Calculated properties

| formula | symmetry | method | result |
|---|---|---|---|
| TiFeAl | No. 63 | DFT (r2SCAN) | average QTAIM charge of Ti 1.07 e; average QTAIM charge of Fe -1.34 e; average QTAIM charge of Al 0.27 e |
| Ca₈Fe₅W₃O₂₄ | No. 2 | hybrid DFT (HSE06) | max. abs. magnetic moment per Fe atom (within atomic spheres) 3.98 μ_B |
| CsYCoCl₆ | No. 5 | r2SCAN+U+rVV10 | E_f -2.02 eV atom⁻¹ |
| KAg₃VSe₄ | No. 215 | r2SCAN+rVV10 | density of electronic states at ε_F 0.19 per eV per atom |
| Ti2Mo2C3 | C2/m | DFT (r2SCAN) | imaginary part of the dielectric constant due to interband transitions at 3 eV 14; imaginary part of the dielectric constant due to interband transitions at 5 eV 11 |
| Cs₂KGaCl₆ | No. 225 | r2SCAN+rVV10 shifted to the HSE06 gap | long-wavelength limit of the optical refractive index n_∞ 1.69; ion-clamped dielectric constant 2.85; RI at 589 nm 1.71; reciprocal dispersive power 45; lowest photon energy with direct absorption coefficient α_dir ≥ 1 μm⁻¹ 5.36 eV; calculated optical absorption onset relative to E_g 0.41 eV |
| Ba₄AgTa₃O₁₂ | No. 229 | DFT (r2SCAN) | energy separation ΔE to the next valence band 0.00 eV |
| BaPd3Rh4O12 | Im-3 | DFT (r2SCAN) | average QTAIM charge of Ba 1.57 e; average QTAIM charge of Pd 1.16 e; average QTAIM charge of Rh 1.53 e; average QTAIM charge of O -0.93 e |